AgAuPdSn (P3m1)
functional: DFT (PBEsol)
lowest optical phonon frequency at Γ (imaginary shown as negative): 51.85 cm-1